First-principles data

Calculations on the gas-phase dissociative electron attachment e⁻ + WCl2(NH2) → WCl2⁻ + NH2 with PBE0-D3(BJ)//ωB97X-D3(BJ) (remark: not checked against measurements; a ground state's spin is unsure) yield a thermochemical threshold energy at 0 K of 2.45 eV.

With r2SCAN+rVV10, we obtain for a Cl atom (in C10H9ClHf; bonded to Hf, and to 3 Mo of the surface) of reacted HfCp2Cl2 (split into C10H9ClHf (on Mo), H (on Mo) and Cl (on Mo)) on bare Mo(110) (coverage 0.89 per nm²) (remark: other products may be lower) a bond length Cl-Hf of 2.73 Å, a shortest bond length Cl-Mo (to the surface) of 2.59 Å, a longest bond length Cl-Mo (to the surface) of 2.77 Å and a height above the adsorbate-free surface's top heavy atom of 2.1 Å.